Computed values

Zr2V3W4Mo (Cmm2, orthorhombic), +1% [010] uniaxial strain by GGA-PBEsol => cell volume per atom 15.8 Å^3/atom